First-principles data

formula	space group	case	functional	result
MgSc₃CrZr₃N₈	Pmmm	-	r²SCAN	B0 229 GPa
Lu2WO6	P2/c	(013) surface	r²SCAN	VBM depth below vacuum 6.60 eV